With PBEsol on rescaled r2SCAN geometries, we obtain for a freestanding NW (wire axis ∥ [110], D = 0.56 nm) of PtAl2 (space group Fm-3m) (6 atoms per repeat, as Al4Pt2) (remark: this method missed its lab check on elements' work functions; partly reconstructed from the ideal cut) a Φ of 4.26 eV.
Calculations on a substrate-free layer, 1.91 nm thick, parallel to the (111) plane of TaN (space group Fm-3m) (15 atomic layers, both faces Ta-terminated) with PBEsol on rescaled r2SCAN geometries (remark: this method missed its lab check on elements' work functions) yield a Φ of 5.03 eV.
Calculations on initially bare Rh(111), after adsorbing 4.0 N per nm² (0.75 nm² cell) with r2SCAN+rVV10 (remark: its electronic state is in doubt; r2SCAN+rVV10's magnetism here may be an artefact; this method missed its lab check on level shifts) yield an electron work function of 5.65 eV and a modification-induced work function change, ΔΦ of 0.41 eV.
Calculations on a substrate-free layer, 4.91 nm thick, parallel to the (110) plane of Mo (space group Im-3m) (22 atomic layers) with DFT (r2SCAN) (remark: this method missed its lab check on elements' work functions) yield a Φ of 4.60 eV.